First-principles data

At the r2SCAN+SOC level, LaSr in P-3m1, #164 (remark: doubtful) shows an avg. Fermi velocity vF of 1.986 10⁵ m/s.